Simulation summary

Task: estimate the PBEsol result for Pd3AgCuIn [P-6m2] (at 2.5 GPa).
Answer: DOS within ~0.2 eV of EF 0.367 states/eV per atom

Task: estimate the LDA+SOC result for an atomically thin sheet of MoReS4 (remark: doubtful: the average over energy may be far from the value at the Fermi level itself, and can even change the other way).
Answer: DOS within ~0.2 eV of EF 0.536 states/eV per atom

Q: What does r²SCAN+rVV10 give for rhombohedral PbSn [R-3m, #166] (initialized in the CuPt-type phase)?
A: The DOS within ~0.2 eV of EF is 0.496 states/eV per atom and the energy relative to the P4/mmm phase is -40.37 meV atom⁻¹.

Task: estimate the LAK result for tetragonal TiTaC2 [P4/mmm, #123].
Answer: DOS within ~0.2 eV of EF 0.279 states/eV per atom and average Fermi velocity 7.544 10⁵ m/s

Task: estimate the PBE result for SnGe [Fmmm] (+2.4% shear strain between [100] and [010]).
Answer: DOS within ~0.2 eV of EF 0.407 states/eV per atom, average Fermi velocity 8.712 10⁵ m/s, strain-induced change in total energy 1.409 meV atom⁻¹ and shear component of the stress tensor 0.688 GPa

Task: estimate the rSCAN result for TiWN2 [P-6m2] (at 4 GPa) (remark: doubtful: the average over energy may be far from the value at the Fermi level itself, and can even change the other way).
Answer: DOS within ~0.2 eV of EF 0.407 states/eV per atom

Task: estimate the revPBE result for orthorhombic IrCu2Al3 [Fmm2, #42] (under an applied pressure of 1.5 GPa).
Answer: DOS within ~0.2 eV of EF 0.341 states/eV per atom

Task: estimate the r2SCAN result for Mg4CuO5 [I4/mmm].
Answer: DOS within ~0.2 eV of EF 0.298 states/eV per atom

Task: estimate the PBEsol result for B20 cobalt monogermanide.
Answer: DOS within ~0.2 eV of EF 0.370 states/eV per atom and maximum local spin moment 0.000 μ_B

Q: What does PBE+D3 give for SiC [P-6m2]?
A: The DOS within ~0.2 eV of EF is 0.284 states/eV per atom and the average Fermi velocity is 10.79 10⁵ m/s.

Q: What does LDA give for L12 Fe3Ni [Pm-3m, #221] (with the lattice vectors of Fe3Pt) (remark: doubtful)?
A: The DOS within ~0.2 eV of EF is 1.642 states/eV per atom and the spin polarisation near the Fermi level is 23.44 %.

Task: estimate the rSCAN result for CoAg [P-6m2].
Answer: DOS within ~0.2 eV of EF 0.504 states/eV per atom, average Fermi velocity 5.520 10⁵ m/s, spin polarisation near the Fermi level -47.70 % and maximum local spin moment 2.034 μ_B

Q: What does WC give for full-Heusler VFe2Al?
A: The DOS within ~0.2 eV of EF is 0.102 states/eV per atom.

Task: estimate the PBEsol result for orthorhombic RbGaOSe [Pmm2, #25].
Answer: DOS within ~0.2 eV of EF 0.216 states/eV per atom and average Fermi velocity 4.018 10⁵ m/s

Q: What does PBE give for hexagonal W2TiN3 [P-6m2, #187]?
A: The DOS within ~0.2 eV of EF is 0.372 states/eV per atom.

Task: estimate the PBEsol result for A15 Nb3Pt [Pm-3n, #223] (ε_biax = +2% in the (001) plane, all other strains zero).
Answer: DOS within ~0.2 eV of EF 1.262 states/eV per atom, strain-induced change in total energy 21.08 meV atom⁻¹ and mean in-plane normal stress in the tension-positive convention 9.689 GPa

Q: What does LDA give for hexagonal WReTe4 [P-6m2, #187]?
A: The DOS within ~0.2 eV of EF is 0.608 states/eV per atom.

Task: estimate the MS2 result for orthorhombic GeNbCSn [Pmm2, #25] (under an applied pressure of 4.5 GPa).
Answer: DOS within ~0.2 eV of EF 0.468 states/eV per atom and average Fermi velocity 4.708 10⁵ m/s

In experiments on Ru (P63/mmc), the shear modulus is 175 GPa (298 K) and the Young's modulus is 430 GPa.
Q: What does RPBE give for Ru [Fm-3m]?
A: The DOS within ~0.2 eV of EF is 1.141 states/eV per atom, the average Fermi velocity is 6.505 10⁵ m/s, the GH is 180.8 GPa, the isotropic Young's modulus in the Voigt–Reuss–Hill (VRH) scheme is 449.5 GPa, the elastic stiffness constant C11 is 451.2 GPa and the elastic stiffness constant C12 is 211.6 GPa.

Task: estimate the GFN1-xTB (tight binding) result for trigonal CSi7 [P3m1, #156].
Answer: DOS within ~0.2 eV of EF 0.049 states/eV per atom

Task: estimate the PBE result for rhombohedral FeNiSi2O6 [R-3, #148] (+1% isotropic strain within the (0001) plane).
Answer: DOS within ~0.2 eV of EF 0.485 states/eV per atom, spin polarisation near the Fermi level -100 %, maximum local spin moment 3.718 μ_B, strain-induced change in total energy 1.696 meV atom⁻¹ and mean in-plane normal stress in the tension-positive convention 2.694 GPa

Task: estimate the LAK result for trigonal Ta6CN2 [P312, #149] (+2.4% strain along [0001], no Poisson relaxation).
Answer: DOS within ~0.2 eV of EF 0.282 states/eV per atom

Task: estimate the revTPSS result for C15b MgCu4Sn (under an applied pressure of 8 GPa) (remark: doubtful).
Answer: DOS within ~0.2 eV of EF 0.144 states/eV per atom

Q: What does r2SCAN give for orthorhombic YHf2Zr [Pmm2, #25] (+2.4% [001] uniaxial strain)?
A: The DOS within ~0.2 eV of EF is 0.806 states/eV per atom, the average Fermi velocity is 2.970 10⁵ m/s, the strain-induced change in total energy is 5.012 meV atom⁻¹ and the uniaxial stress (tension positive) is 2.592 GPa.

Q: What does PBE give for tetragonal Co3Pt2Cu2 [I4/mmm, #139]?
A: The DOS within ~0.2 eV of EF is 0.884 states/eV per atom, the spin polarisation near the Fermi level is -58.67 % and the maximum local spin moment is 1.831 μ_B.

Q: What does PBE give for Ni3In2Bi2 [C2/m] (+2.4% biaxial strain in the (010) plane)?
A: The DOS within ~0.2 eV of EF is 0.477 states/eV per atom.

Q: What does PBE give for rhombohedral ordered W0.5Mo0.5 [R-3m, #166] (under an applied pressure of 6 GPa)?
A: The DOS within ~0.2 eV of EF is 0.739 states/eV per atom and the average Fermi velocity is 6.917 10⁵ m/s.

Q: What does PBEsol give for Ta2Nb3N5 [C2/m] (at 16 GPa)?
A: The DOS within ~0.2 eV of EF is 0.359 states/eV per atom.

Task: estimate the LDA result for RuNiGeSi [Pm].
Answer: DOS within ~0.2 eV of EF 0.386 states/eV per atom

Task: estimate the r²SCAN+D3(BJ) result for hexagonal silicon diselenide (SiSe2) [P63/mmc, #194] (remark: doubtful: it relaxed to a cell whose proportions differ from the given one's by over 8%).
Answer: DOS within ~0.2 eV of EF 0.277 states/eV per atom and energy relative to the Ibam phase 524.7 meV atom⁻¹

Task: estimate the r2SCAN result for monoclinic ordered Sn0.625Ge0.375 [Cm, #8] (Cm atomic arrangement with 62% mixed pairs).
Answer: DOS within ~0.2 eV of EF 0.041 states/eV per atom and relative energy vs. the Cm ordering with 75% heteroatomic pairs 0.667 meV atom⁻¹

Task: estimate the PBE result for gallium-I (+1% [010] uniaxial strain).
Answer: DOS within ~0.2 eV of EF 0.211 states/eV per atom and average Fermi velocity 7.975 10⁵ m/s